AuAgO (space group P4/mmm) by PBE => elastic tensor component C44 -0.81 GPa
ZnMnTe2 (space group P-6m2) by MACE-MPA-0 (machine-learned potential) => elastic tensor component C44 12.40 GPa, Poisson's ratio (Voigt–Reuss–Hill average) 0.384, longitudinal wave speed cL in a polycrystal 3.167 km/s, transverse acoustic velocity vT in polycrystalline form 1.376 km/s, Debye temperature ΘD from the average sound velocity 149.2 K